Calculated properties

At the hybrid DFT (HSE06) level, a near-interface V_Ga at Al2O3/In0.5Ga0.5As(110) (5.0 Å into the In0.5Ga0.5As from interface 1, the upper (110) face of In0.5Ga0.5As against Al2O3, at a site bonded to 4 As) (remark: one site in one model; one charge is only metastable; the defect moves or rebonds away from this site; not converged with the cell's size; this method missed its lab check; includes rebonding) shows a position of the vertical 0 → -1 level above the top of the valence band of In0.5Ga0.5As of 1.11 eV, a reorganisation energy released in charge state -1 after vertical charge transition from 0 of 0.46 eV, a position of the vertical -1 → 0 level above the top of the valence band of In0.5Ga0.5As of -0.18 eV, a reorganisation energy released in charge state 0 after vertical charge transition from -1 of 0.83 eV and a mass-weighted distortion ΔQ (0/-1) of 33.3 amu^½ Å.